{"compound": "tetragonal BaSc2RuGe", "space_group": "P4/nmm", "system": "(001) slab", "method": "r2SCAN", "electron work function [eV]": 1.86}
{"compound": "monoclinic Ho2OCl3", "space_group": "C2/m", "method": "r2SCAN+rVV10", "mass density [g/cc]": 5.91, "energy above the lowest-energy combination of other phases [meV atom⁻¹]": -4}
{"compound": "rhombohedral CuNb8Si2S16F6", "space_group": "R3m", "method": "vdW-DF3-opt2", "exfoliation energy [meV/Å^2]": 7.5}
{"compound": "orthorhombic Nb4PtZn2", "space_group": "Cmmm", "system": "(100) slab", "method": "r2SCAN", "γ_surf [J/m^2]": 2.35}
{"compound": "tetragonal Zn2GaMo3O8", "space_group": "P43212", "method": "r2SCAN+U", "max. atomic moment [μB]": 1.73, "magnetization [T]": 0.00}
{"compound": "triclinic Zr7N8", "space_group": "P-1", "system": "(-212) slab", "method": "r2SCAN", "remark": "on (−212), C next to Zr, H to N", "DFT-r2SCAN energy of side-by-side CH4 dissociation products [eV]": 0.23}
{"compound": "tetragonal RbAlTe2", "space_group": "I-42d", "method": "HSE06+D3", "E_f [eV atom⁻¹]": -0.87}
{"compound": "hexagonal Zr2CO", "space_group": "P63mc", "system": "(0001) slab", "method": "RPBE", "energy of hydrogen adsorption with the revised Perdew–Burke–Ernzerhof (RPBE) functional [eV]": -1.17}
{"compound": "hexagonal Zr4C3Te2", "space_group": "P63/mmc", "method": "r2SCAN", "mass density [g/cc]": 6.54, "energy above the lowest-energy combination of other phases [meV atom⁻¹]": 239, "atomization energy per atom [eV atom⁻¹]": 6.35, "D(E_F) [per eV per atom]": 0.51}
{"compound": "hexagonal Ni2SnSb", "space_group": "P-6m2", "method": "r2SCAN+rVV10", "shear modulus G [GPa]": 62, "Young's modulus E [GPa]": 161}
{"compound": "tetragonal MnNi3Al4", "space_group": "P4/mmm", "system": "(111) slab", "method": "r2SCAN", "γ_surf [J/m^2]": 1.89}
{"compound": "cubic AuHg", "space_group": "Pm-3m", "method": "r2SCAN", "net magnetic moment μ [μB/atom]": 0.00}